| formula | system | method | remark | shortest bond from adsorbate Cu to surface Cu [Å] | shortest bond from adsorbate Cu to surface Al [Å] | shortest bond from adsorbate O to surface Al [Å] | shortest bond from adsorbate O to surface Cu [Å] | longest C-C bond length within the adsorbate [Å] | longest C-O bond length within the adsorbate [Å] |
|---|---|---|---|---|---|---|---|---|---|
| Cu(dmap)2 adsorbed on Al/Cu-terminated θ-CuAl2(101) | dmap: 1-dimethylamino-2-propoxide | rev-vdW-DF2 | a bond is so stretched that an adsorbate may be little more than its pieces; some starts fell apart, so it may be short-lived | 2.39 | 2.50 | 1.77 | 2.16 | 1.53 | 1.45 |